First-principles data

When F incorporated on the O sublattice neighboring a vacant Zr site (F_O–Va_Zr) in zircon-type ZrSiO4 (charge -1, atom: Si with 3 O at 1.60 to 1.61 Å and 1 F at 1.62 Å, 1.6 Å from the defect) is calculated with r²SCAN ΔSCF (remark: such values missed their lab check; the frozen core may make Si's shifts 10 to 20% too large), the core-level Si 2p binding-energy shift (relative to the perfect crystal) is 0.50 eV, the initial-state part of the Si 2p shift (relative to the perfect crystal) is 0.34 eV and the final-state (screening) part of the Si 2p shift (relative to the perfect crystal) is 0.16 eV.
We ran PBEsol ΔSCF on r²SCAN geometries on Si incorporated on the Al sublattice neighboring Si incorporated on the Al sublattice (Si_Al–Si_Al) in aluminum nitride (AlN) (charge 0, atom: Si with 4 N at 1.71 to 1.80 Å, part of the defect) (remark: such values missed their lab check; the frozen core may make Si's shifts 10 to 20% too large) and found that its core-level Si 2p binding-energy shift (relative to Si on Al's site at charge +1) is -0.85 eV.
When a Si atom (bonded to 3 O at 1.61 to 1.66 Å and 1 Si at 2.50 Å; 1.2 Å from the defect's centre; 2.5 Å into the amorphous SiO2 from the Si0.5Ge0.5/SiO2 interface at the channel's upper face) at an O vacancy (charge 0; 2.3 Å into the amorphous SiO2 from the Si0.5Ge0.5/SiO2 interface at the channel's upper face) in a stack of HfO2/SiO2 on Si0.5Ge0.5(001) pseudomorphically strained to Si is calculated with HSE06 ΔSCF (remark: atoms' shifts narrowly missed their lab check; one small model of the interface; the alloy is an ordered stand-in; the frozen core made Si's shifts 12% too large in test molecules), the core-level Si 2p binding-energy shift (relative to the same atom without the defect) is -0.70 eV.
When a Si atom (bonded to 1 F at 1.61 Å and 3 Si at 2.34 to 2.40 Å; bonded to the added F; 0.7 Å into the Si from the interface) at a Si dangling bond (backed by three Si) with added F (charge 0; 0.1 Å into the amorphous HfO2 from the interface) in a stack of HfO2/Si(001) interface is calculated with r²SCAN ΔSCF on HSE06 geometries (remark: atoms' shifts narrowly missed their lab check; one small model of the interface; the frozen core made Si's shifts 12% too large in test molecules), the core-level Si 2p binding-energy shift (relative to the same atom without the defect) is 1.08 eV.
When a Si atom (bonded to 3 O at 1.58 Å and 1 H at 1.61 Å; bonded to the added H; 5.1 Å into the amorphous SiO2 from the interface) at an O vacancy with added H (charge +1; 5.7 Å into the amorphous SiO2 from the interface) in a stack of amorphous SiO2 on amorphous InGaZnO4 (model 2) is calculated with r²SCAN ΔSCF on HSE06 geometries (remark: atoms' shifts narrowly missed their lab check; one small model of the interface; a final state kept from drawing electrons into an empty level; the frozen core made Si's shifts 12% too large in test molecules), the core-level Si 2p binding-energy shift (relative to the same atom without the defect) is 1.43 eV.
When a Si atom (bonded to 3 O at 1.63 to 1.66 Å and 1 Si at 2.51 Å; 1.4 Å from the defect's centre; 4.8 Å into the amorphous SiO2 from the electrode's outer plane) at an O vacancy (3.8 Å into the amorphous SiO2 from the electrode's outer plane) in a stack of Ru(0001)/a-SiO2/Ru(0001) MIM structure with 1.1 added oxygen atoms per nm² is calculated with LAK ΔSCF on r²SCAN geometries (remark: atoms' shifts narrowly missed their lab check; one small model of the interface; the frozen core made Si's shifts 12% too large in test molecules), the core-level Si 2p binding-energy shift (relative to the same atom without the defect) is -1.00 eV.
We ran HSE06 ΔSCF on a Si atom (bonded to 4 O at 1.58 to 1.77 Å; 2.4 Å from the defect's centre; 5.3 Å into the amorphous SiO2 from the other interface) at interstitial H (charge +1; 5.7 Å into the amorphous SiO2 from the interface) in a stack of all-amorphous HfO2-on-SiO2 stack (remark: atoms' shifts narrowly missed their lab check; one small model of the interface; the frozen core made Si's shifts 12% too large in test molecules) and found that its core-level Si 2p binding-energy shift (relative to the mean line inside the amorphous SiO2 without the defect) is 1.72 eV.
When a Si atom (bonded to 3 N at 1.74 to 1.82 Å and 1 Si at 2.44 Å; 1.8 Å from the defect's centre; 4.6 Å into the amorphous Si3N4 from the interface at the metal face (0001) of Al0.25Ga0.75N) at an N vacancy (charge +1; 5.3 Å into the amorphous Si3N4 from the interface at the N face (000-1) of Al0.25Ga0.75N) in a stack of Si3N4 on the polar faces of Al0.25Ga0.75N is calculated with PBEsol ΔSCF on HSE06 geometries (remark: atoms' shifts narrowly missed their lab check; one small model of the interface; includes a wider rearrangement of the stack; the frozen core made Si's shifts 12% too large in test molecules), the core-level Si 2p binding-energy shift (relative to the same atom without the defect) is -0.87 eV, the initial-state part of the Si 2p shift (relative to the same atom without the defect) is -0.48 eV and the final-state (screening) part of the Si 2p shift (relative to the same atom without the defect) is -0.39 eV.
We ran r²SCAN ΔSCF on HSE06 geometries on a Si atom (bonded to 3 O at 1.65 to 1.67 Å and 1 Si at 2.38 Å; 1.4 Å from the defect's centre; 1.6 Å into the amorphous SiO2 from the interface) at an O vacancy (charge 0; 0.4 Å into the amorphous SiO2 from the interface) in a stack of SiO2 on Si3N4 (remark: atoms' shifts narrowly missed their lab check; one small model of the interface; the frozen core made Si's shifts 12% too large in test molecules) and found that its core-level Si 2p binding-energy shift (relative to the same atom without the defect) is -0.83 eV.
We ran HSE06 ΔSCF on a Si atom (bonded to 1 O at 1.64 Å, 1 P at 2.33 Å and 2 Si at 2.33 to 2.35 Å; bonded to the added P; 0.7 Å into the Si0.75Ge0.25 from the Si0.75Ge0.25/SiO2 interface at the channel's lower face) at a Si dangling bond (backed by two Ge and one Si) with P in place of the Si (charge 0; 0.5 Å into the Si0.75Ge0.25 from the Si0.75Ge0.25/SiO2 interface at the channel's lower face) in a stack of HfO2/SiO2 on Si0.75Ge0.25(001) pseudomorphically strained to Si (remark: atoms' shifts narrowly missed their lab check; one small model of the interface; the alloy is an ordered stand-in; the frozen core made Si's shifts 12% too large in test molecules) and found that its core-level Si 2p binding-energy shift (relative to the mean line inside the Si0.75Ge0.25 without the defect) is 1.10 eV.
We ran HSE06 ΔSCF on r²SCAN geometries on F incorporated on the O sublattice neighboring Si incorporated on the La sublattice (F_O–Si_La) in A-type lanthana (charge 0, on the O site with 4 La at 2.37 to 2.45 Å, atom: Si with 3 O at 1.72 to 1.82 Å, part of the defect) (remark: such values missed their lab check; the frozen core may make Si's shifts 10 to 20% too large) and found that its core-level Si 2p binding-energy shift (relative to Si on La's site at charge +1) is -1.56 eV.
We ran r²SCAN ΔSCF on HSE06 geometries on a Si atom (bonded to 3 C at 1.75 to 1.80 Å; 3.6 Å from the defect's centre; 1.2 Å into the 4H-SiC from the interface at the Si face (0001) of 4H-SiC) at a C dangling bond (backed by three Si, a C adatom over a second-layer C) with N in place of the C (charge 0; 0.3 Å into the amorphous SiO2 from the interface at the Si face (0001) of 4H-SiC) in a stack of SiO2/4H-SiC stack with (0001) and (000-1) interfaces (remark: atoms' shifts narrowly missed their lab check; one small model of the interface; atoms move off their sites; the frozen core made Si's shifts 12% too large in test molecules) and found that its core-level Si 2p binding-energy shift (relative to the mean line inside the 4H-SiC without the defect) is 0.38 eV.